DFT results

bare a-Al2O3 surface, C atom (in C2H5Zn; bonded to 3 H and C) of reacted ZnEt2 (split into C2H5Zn (on O) and C2H5 (on Al)), adsorbate coverage of 0.90 per nm² by HSE06 ΔSCF on r2SCAN+rVV10 geometries (remark: its lab check passed, but had no case like this; one small patch, and a learned potential made the glass; other products may be lower) => BE(C 1s) relative to E_vac of the surface prior to adsorption (single-line experimental calibration) 290.14 eV
fluorinated m-HfO2(001) with 7.6 bridging F/nm², C atom (bonded to 2 H, C and Zn) of intact adsorbed ZnEt2, adsorbate coverage of 0.95 per nm² by r2SCAN ΔSCF on r2SCAN+rVV10 geometries (remark: its lab check passed, but had no case like this; one of several forms of this termination; the surface is metastable, as it has a lower form) => BE(C 1s) relative to E_vac of the surface prior to adsorption (single-line experimental calibration) 289.06 eV
symmetrically dimerized bare diamond(100)(2×1) surface, C atom (in C2H5O; bonded to 3 H and C) of reacted EtOH (split into C2H5O (on C) and H (on C)), adsorbate coverage of 0.99 per nm² by PBEsol ΔSCF on r2SCAN+rVV10 geometries (remark: other products may be lower) => BE(C 1s) relative to E_vac of the surface prior to adsorption (single-line experimental calibration) 290.38 eV, ΔEB(C 1s) relative to the substrate line -0.68 eV
InAs(110) (clean surface), C atom (in C2H5; bonded to 2 H and C, and to In of the surface) of the adsorbed product of the step ZnEt2 → ZnEt* + Et*, adsorbate coverage of 0.64 per nm² by PBEsol ΔSCF on r2SCAN+rVV10 geometries (remark: its lab check passed, but had no case like this; the product may have lower forms) => BE(C 1s) relative to E_vac of the surface prior to adsorption (single-line experimental calibration) 288.10 eV